Simulation summary

* surface-fluorinated (-111)-oriented monoclinic HfO<sub>2</sub> (fluorine areal density 18.3 nm⁻²), C atom (bonded to H, 2 C and Mg; C-C 1.39 to 1.49 Å, C-Mg 2.28 Å) of intact adsorbed MgCp2, coverage 0.76 × 10¹⁴ cm⁻²: r²SCAN ΔSCF on r²SCAN+rVV10 geometries (remark: not checked against measurements; the surface is metastable, as it has a lower form; partly dissociated, with a bond stretched by over 18%; a bond of the surface opens) C 1s binding energy shift relative to C bonded to H, 2 C and Mg in gas-phase MgCp2 1.04 eV, C 1s initial-state shift with respect to C bound to H, 2 C and Mg in the gas-phase MgCp2 molecule 2.20 eV, final-state (screening) contribution to the C 1s binding-energy shift relative to C bonded to H, 2 C and Mg in gaseous MgCp2 -1.16 eV
* hydroxyl-covered (0001) face of alpha-Al<sub>2</sub>O<sub>3</sub> bearing 15.3 bridged OH groups per square nanometre, C atom (bonded to 3 H and O; one of 4 alike) of intact adsorbed Zr(OMe)4, coverage 0.73 × 10¹⁴ cm⁻²: r²SCAN ΔSCF on r²SCAN+rVV10 geometries (remark: not checked against measurements) core-level C 1s binding-energy shift (relative to C bonded to 3 H and O in gaseous Zr(OMe)4) -1.77 eV, initial-state part of the C 1s shift (relative to C bonded to 3 H and O in gaseous Zr(OMe)4) -0.93 eV, final-state (screening) part of the C 1s shift (relative to C bonded to 3 H and O in gaseous Zr(OMe)4) -0.84 eV
* amorphous SiO<sub>2</sub> surface with F at an areal density of 4.1 atoms/nm², C atom (bonded to 3 H and C; one of 4 alike) of intact adsorbed Hf(NEtMe)4, coverage 0.69 × 10¹⁴ cm⁻²: PBEsol ΔSCF on r²SCAN+rVV10 geometries (remark: not checked against measurements; one small patch, and a learned potential made the glass; the surface is metastable, as it has a lower form) carbon 1s core-electron binding energy shift (ΔCEBE) from the C site with 3 H and one C as bonded neighbours in an isolated TEMAH molecule 0.45 eV